A C atom (in C6H20HfN3O3Sn; bonded to 3 H and N; C-N 1.47 Å; one of 2 alike) of the adsorbed product of the step Sn-O-H* + Hf(NMe2)4 → Sn-O-Hf(NMe2)3* + HNMe2 (earlier: SnCl4 binds at O-H and loses Cl as HCl, then H2O replaces the grafted group's Cl with OH, releasing HCl (three times)) on SiO2(101) (α-cristobalite, single SiOH: 4.9 nm⁻²) (areal coverage of 0.61 per square nanometer) was studied in PBEsol ΔSCF on r2SCAN+rVV10 geometries (remark: its lab check passed, but had no case like this; the product may have lower forms), where its C 1s core ionization energy (relative to the vacuum level of the surface with no adsorbate, calibrated using one experimental peak) equals 291.56 eV. Substitutional nickel on the silicon site in TiSi2 in Cmcm, #63 (Si 4c site with nearest-neighbor Si at 2.38 Å) was studied in DFT (r2SCAN), where its Ω_rel (supercell size: 216 sites) equals -0.5 Å3, its distance from the point-defect atom to the closest silicon atom equals 2.24 angstrom, its off-center displacement of the Ni defect atom equals 0.09 angstrom and its Q_Bader(Ni), defect atom equals -0.79 e.